r2SCAN meta-GGA gives a neutral vanadium vacancy (Vac_{V}) in VTa₄NbC₆ (P-3m1) (48-atom simulation cell, with respect to the elemental phases) (remark: doubtful) a formation energy E_f of 4.37 eV. MS-PBEl gives a neutral tantalum vacancy (VTa) in KLi₆TaO₆ (R-3m) (56-atom simulation cell, with respect to the elemental phases) (remark: doubtful: it includes the strain energy of another functional's geometry) a formation energy E_f of 16.05 eV. HSE06 hybrid DFT predicts that a neutral chlorine vacancy (VCl) (3-fold site) in cotunnite-type EuCl₂ (24-atom cell, Eu-rich growth conditions) (remark: doubtful: it includes the strain energy of another functional's geometry) has a formation energy E_f of 0.46 eV. DFT-LDA gives a neutral nitrogen interstitial (Nᵢ) in Ga₇N₂P₃As₂ (P1) (28-atom simulation cell, with respect to the elemental phases) (remark: doubtful: it includes the strain energy of another functional's geometry) a formation energy E_f of 1.60 eV. BLYP predicts that a neutral Nb vacancy in Nb2CrMn (P4/mmm) (32-atom cell, from the pure elements) (remark: doubtful: it includes the strain energy of another functional's geometry) has a formation energy E_f of 3.39 eV. r2SCAN+rVV10 gives a neutral Sc interstitial in Ba2ScIrO6 (Fm-3m) (30-atom cell, from the pure elements) (remark: doubtful: it includes the strain energy of another functional's geometry) a formation energy E_f of -2.05 eV. DFT (PBEsol) predicts that a neutral Cs vacancy in Cs2NaNbOF5 (I4mm) (30-atom cell, from the pure elements) has a formation energy E_f of 0.98 eV. r2SCAN meta-GGA gives a neutral O interstitial in Pt4Ni (I4/m) (30-atom cell, Pt-rich) (remark: doubtful) a formation energy E_f of 2.01 eV. vdW-DF3-opt2 gives a neutral Cu-on-Se antisite (3-fold site) in SrLaCuSe3 (P-1) (36-atom cell, from the pure elements) (remark: doubtful: it includes the strain energy of another functional's geometry) a formation energy E_f of 3.56 eV. r2SCAN+rVV10 gives a neutral carbon interstitial (Cᵢ) in Hf₃Ta₂NbC₆ (P-1) (24-atom simulation cell, with respect to the elemental phases) a formation energy E_f of 4.74 eV. TM gives neutral iron on the platinum site (FePt) in FePtPd₂Ni₄ (Pmmm) (32-atom simulation cell, with respect to the elemental phases) (remark: doubtful: it includes the strain energy of another functional's geometry) a formation energy E_f of -0.07 eV. r2SCAN meta-GGA predicts that a neutral phosphorus vacancy (VP) (site 4 of 6) in GaAl₄BP₆ (P1) (24-atom simulation cell, with respect to the elemental phases) has a formation energy E_f of 3.84 eV. HSE06 hybrid DFT gives a neutral N vacancy (site 1 of 4) in Zn3GaAlN4 (Cc) (36-atom cell, from the pure elements) (remark: doubtful: it includes the strain energy of another functional's geometry) a formation energy E_f of 2.57 eV. DFT (PBEsol) predicts that a neutral lanthanum vacancy (VLa) (next to 1 S, 2 Se and 3 Te) in La₄Te₂SeS (P2/m) (32-atom simulation cell, with respect to the elemental phases) has a formation energy E_f of 2.33 eV. DFT (PBEsol) gives neutral zinc on the magnesium site (ZnMg) in MgCdZn₂O₄ (P-42m) (32-atom simulation cell, with respect to the elemental phases) a formation energy E_f of 2.39 eV. DFT (PBEsol) gives a neutral Al-on-P antisite (site 3 of 3) in Ga6AlP3As4 (Imm2) (28-atom cell, from the pure elements) a formation energy E_f of 2.68 eV.